{"formula": "Ga6P5As", "sg": "No. 157", "case": "(10-10) surface plane, 5.8 Å thick film", "xc": "SOGGA", "electron affinity χ [eV]": 4.5}
{"formula": "YFeF6", "sg": "No. 12", "case": "(100) surface plane, 10.5 Å thick film", "xc": "PBEsol", "average nearest-neighbor distance [Å]": 1.939, "z_max − z_min of the slab's atomic positions [Å]": 11.79, "shortest nearest-neighbor distance [Å]": 1.816}